Simulation summary

wurtz-stannite MgCu2SiSe4, Re-for-Si substitution (Re_Si), 1 out of 4 | DFT-HSE06 | calculated widest gap near the Fermi level 1.075 eV | calculated gap between filled and empty levels 1.075 eV | net spin moment of the cell 1 μB | largest spin moment on one atom 0.772 μB
Al2 As3 In4 P3 (Pmm2), neutral missing In atom (V_In) (site 4 of 4), 24-site supercell, all Δμ = 0 relative to the elemental phases | DFT (LDA) (remark: doubtful: it includes the strain energy of another functional's geometry) | defect formation energy 2.96 eV
Al1 Pd1 Ti1 (P6_3/mmc), (10-10) face, d_slab = 11.5 Å | r²SCAN+SOC (remark: doubtful: it includes the strain energy of another functional's geometry) | surface energy 2.07 J/m²
Be1 Te4 Zn3 (P-43m), Cd-for-Zn substitution (Cd_Zn), 1 out of 12 | DFT-r2SCAN | lattice constant a 6.028 Å | mean distance from the doped site to its 4 nearest neighbours 2.787 Å | change in volume per atom 1.387 %
Bi2 S1 Sb2 Te5 (Cm), atomically thin sheet, 1-layer-thick film | r²SCAN+D3(BJ) | cleavage energy 0.31 J/m²
Au1 Mg1 Pt1 Sc1 (F-43m), (110) face, d_slab = 9.2 Å | MACE-MPA-0 (machine-learned potential) | surface energy 0.97 J/m²
B4 Ir3 Rh3 Sc2 (P2/m), Pt-for-Ir substitution (Pt_Ir) (site 1 of 2), 1 out of 6 | DFT (LDA) | density of states within about 0.4 eV of the Fermi level 0.413 states/eV per atom
InGa5PAs5 (Cm) | GFN1-xTB (tight binding) | shear modulus (Hill average) 28.37 GPa | Young's modulus (Hill average) 73.73 GPa | highest zone-centre vibration of the computed cell 324.7 cm⁻¹ | Poisson's ratio (Hill average) 0.299 | Vickers hardness (empirical estimate) 4.284 GPa | longitudinal speed of sound in a polycrystal 4.439 km/s
Ag2 Cu1 In1 Se4 (I-42m), (100) face, d_slab = 7.1 Å | DFT-PBEsol | calculated band gap 0.00 eV
Bi1 In1 S2 (P2_1/m), (010) face, d_slab = 11.1 Å | DFT-r2SCAN | calculated smallest direct gap 0.843 eV
STO (P2_1/m), (100) face, d_slab = 10.8 Å | SevenNet-l3i5 (machine-learned potential) | surface energy 0.81 J/m²
Br4 Ca1 Li2 (C2/m), (110) face, d_slab = 8.1 Å | DFT-HSE06 | calculated band gap 5.63 eV
Al1 Ca1 Pt1, (100) thin film, thickness ≈ 7 Å, Ga substituted for the outermost Al | DFT-PBEsol | density of states within about 0.2 eV of the Fermi level 0.437 states/eV per atom
ordered Ge0.0625Si0.9375 (R3), neutral missing Si atom (V_Si) (site 6 of 7), periodic cell with 32 atoms | GFN1-xTB (tight binding) | density of states within about 0.4 eV of the Fermi level 0.360 states/eV per atom
double perovskite MgLa2GeO6, neutral missing O atom (V_O), periodic cell with 30 atoms | DFT-HSE06 | calculated widest gap near the Fermi level 3.043 eV | calculated gap between filled and empty levels 3.043 eV
Cu1 Fe1 Pd2, (100) thin film, ~8 Å slab cut parallel to the {110} planes of the tetragonal parent structure | HISS (remark: doubtful: the cells may be in different spin or electronic states, so their differences needn't come from the stated change) | density of states within about 0.2 eV of the Fermi level 0.191 states/eV per atom | spin polarisation near the Fermi level 8.07 % | largest spin moment on one atom 3.626 μB